Computed values

Compound; System; Method; Remark; Result
underdense amorphous InGaZnO₄ of density 5.24 g/cm³; mean spectrum of 8 random O atoms, defect-free, quenched sample 2, 1 eV broadening, energy scale calibrated to ZnO's measured peak; r2SCAN with half a core hole; "not checked against measurements; a learned potential made the glass"; O K-edge peak absorption cross section (single peak) 1.08 Mb
an isolated pair of neutral Rb and Pd atoms; lowest electronic state found, classical scattering by the repulsive part of the potential, Pd striking Rb at rest, by laboratory energy; scalar-relativistic r2SCAN; not checked against measurements; "nuclear stopping power per unit atomic number density at 225 eV 514 eV Å²; nuclear stopping power per unit atomic number density at 674 eV 1010 eV Å²; nuclear stopping power per unit atomic number density at 2245 eV 1910 eV Å²; nuclear stopping power per unit atomic number density at 6735 eV 2990 eV Å²"
methyl-terminated amorphous SiO₂ with residual OH (2.8 Si-CH₃ and 1.4 OH per nm²), a model of SiOCH; "reaction C-H* + RuO4 → C-(RuO4·H)* at a full inhibitor layer of pivalic acid (bound by tBuCOOH + OH* → C5H9O2* + H2O; 0.7 per nm²), 1.45 nm² cell"; rev-vdW-DF2//r2SCAN+rVV10; "not checked against measurements; one patch of a glass that a learned potential made; the slab may have a lower form"; "ΔETS (vs. separated reactants) 0.96 eV; activation energy Ea referenced to the adsorbed state 1.42 eV; ΔETS, inhibited minus uninhibited surface, each at its best site 0.13 eV; reaction energy to the adsorbed products, relative to the separated reactants -0.53 eV"
gaseous ZrCl4; name: zirconium tetrachloride; binary-encounter-Bethe (BEB) theory on Hartree-Fock orbitals with an ωB97M-V threshold; "not checked against measurements; Hartree-Fock's electronic state may differ from DFT's"; "total electron-impact ionization cross section at the peak 15.4 Å²; peak position of the electron-impact ionization cross section 72 eV"
[Hf(OH)₄(H₂O)₂](aq) + C₃H₇NO₂ ⇌ [Hf(C₃H₆NO₂)(OH)₃(H₂O)](aq) + 2 H₂O; ligand, in any protonation state: L-alaninate; ωB97M-V/SMD//B3LYP-D4 with 12 explicit outer waters plus a DLPNO-CCSD(T) correction found without them; not checked against measurements, and ωB97M-V/SMD's mean absolute error on binding constants is 1.8 log units; log K at 25 °C 1.9
bare Ru(0001) slab; "reaction [C5HF6O2]* + HfCl4 → Cl* + [C5HF6O2]HfCl3* at a full inhibitor layer of hexafluoroacetylacetone (enol) (bound by Hhfac → C5HO2F6* + ½ H2; 2.5 per nm²), 1.57 nm² cell, gas at 10 Pa"; transition-state theory on r2SCAN+rVV10; "not checked against measurements; from a constrained structure, not a true saddle; the top may be a constrained point on the way into the layer; with estimated vibrations"; "log10 of the prefactor of the reaction from the adsorbed state in s⁻¹ at 250 °C 12.1; log10 of the rate constant from the adsorbed state in s⁻¹ at 250 °C 5.2"
rock salt Al0.67Sc0.33N with Ti on 4.17% of the cation sites and C on 4.17% of the anion sites; stress-free, one quasi-random Al30Sc16Ti2C2N46 cell; LDA; the same calculation in r2SCAN+rVV10 missed its lab check; energy relative to the wurtzite phase -5.1 meV per formula unit
gas-phase ligand exchange between TiF₄ and Si₂H₆ to form TiHF₃ and SiH₃SiH₂F; -; transition-state theory with Eckart tunneling on ωB97M-V//ωB97X-D3(BJ); not checked against measurements; "log10(k∞/cm³ molecule⁻¹ s⁻¹) at 100 °C -29.0; log10(k∞/cm³ molecule⁻¹ s⁻¹) at 200 °C -25.8; log10(k∞/cm³ molecule⁻¹ s⁻¹) at 300 °C -23.6; log10(k∞/cm³ molecule⁻¹ s⁻¹) at 400 °C -22.1"